Calculated properties

We ran hybrid DFT (HSE06) on interstitial O near the interface of amorphous SiO2 on amorphous InGaZnO4 (0.4 Å into the amorphous InGaZnO4 from interface 2, bonded to 1 O + 1 Si at charge +1, bonded to 1 Si + 1 Zn at charge -2) (remark: one site in one model; a metastable level; the defect moves or rebonds away from this site; not converged with the cell's size; this method missed its lab check) and found that its transition level above valence band of amorphous InGaZnO4 (-1/-2) is 1.42 eV, its transition level below conduction band of amorphous InGaZnO4 (-1/-2) is 1.21 eV, its transition level above valence band of amorphous SiO2 (-1/-2) is 2.57 eV and its transition level below conduction band of amorphous SiO2 (-1/-2) is 4.90 eV.
When nitrogen on the oxygen site with added hydrogen near the interface of a-Al2O3 on a-InGaZnO4 (2.5 Å from interface 1 on the amorphous InGaZnO4 side) is calculated with TASK (remark: one site in one model; the glass itself may hold the carrier; the passivant doesn't stay bonded at the defect; includes a wider rearrangement of the stack; the same calculation in HSE06 missed its lab check), the transition level above valence band of amorphous InGaZnO4 (+4/0) is 0.71 eV.